LiAg [I41/amd], (001) surface, 4.5 Å film
functional: PBE+D4
remark: doubtful: it includes the strain energy of another functional's geometry
surface energy per unit area: 0.92 J/m²

orthorhombic N3 V1 W2 [Amm2, no. 38], (010) surface plane, film 5.7 angstroms in thickness
functional: PET-OMat-S (machine-learned potential)
surface energy per unit area: 2.11 J/m²

Mg2PBr [R3m], (11-20) surface, 4.2 Å film
functional: GGA-PBE
electron affinity (EA): 3.50 eV

orthorhombic As1 Ga4 P3 [Amm2, no. 38], point defect P_i (q = 0), 32-atom simulation cell, with respect to the elemental phases
functional: GGA-PBE
ΔE_f: 3.31 eV

tetragonal Al6 B1 Ga1 P8 [P-42m, no. 111], point defect V_P (q = 0) (next to 1 B), 32-atom host supercell
functional: PBEsol+D3(BJ)
remark: doubtful: the moment doesn't fit the electron count, so bands are partly filled on this k-mesh
total magnetic moment per cell: 0.743 μB
highest spin moment of any atom: 0.049 μB

tetragonal As1 Br3 Y2 [P4/mmm, no. 123], point defect Se_As, 1 out of 4
functional: PET-MAD-S 1.6 (machine-learned potential)
substitution energy E_sub: -1.61 eV

rhombohedral In2 S1 Se1 [R3m, no. 160], two-dimensional (2D) nanosheet, 1-layer
functional: PBE+D3(BJ)
cleaving energy: 0.30 J/m²

orthorhombic Ba1 S6 Sr3 [Imm2, no. 44]
functional: PBEsol+D3(BJ)
remark: doubtful
electron effective mass: 0.52 m_e

orthorhombic Cs1 I3 [Pnma, no. 62], (001) surface plane, film 15.7 angstroms in thickness
functional: GGA-PBE
ionisation energy: 6.06 eV

alpha-NaFeO2-type SrHfN2, (11-20) surface plane, film 4.9 angstroms in thickness
functional: PW91
remark: doubtful: it includes the strain energy of another functional's geometry
surface energy per unit area: 1.95 J/m²

orthorhombic Pb1 Pt10 Si2 Sn1 [Pmmm, no. 47]
functional: GGA-PBEsol
electronic density of states near the Fermi level (within about 0.4 eV): 0.222 states/eV per atom

BaAgBi [P63/mmc], (11-20) surface, 4.9 Å film
functional: GGA-PBE
ionisation energy: 3.63 eV